Compound	Space group	System	Theory	Theoretical widest band gap in the vicinity of the Fermi level [eV]	Theoretical HOMO-LUMO gap [eV]	Total spin magnetic moment of the cell [Bohr magnetons]	Maximum site-projected spin moment [Bohr magnetons]	experimental value
inverse spinel nickel aluminate	Imma	Vac_Al× (4-fold site), 28-atom cell	DSH	3.167	0.000	5	1.644	undoped NiAl2O4 (spinel, Fd-3m): optical gap = 3.34 eV (ceramic, 298 K, direct-transition plot, UV-Vis absorption)